VNbO₄ (Pmma), -3% strain applied along the [010] axis
functional: DFT-PBE
magnetic moment: 0.3 μB/atom

BaSrHf₂O₆ (P4/mmm), +3% [110]/[001] shear strain
functional: GLLB-SC
remark: doubtful: the result may have an error that comes from the set-up or the analysis
electron effective mass: 0.56 m_e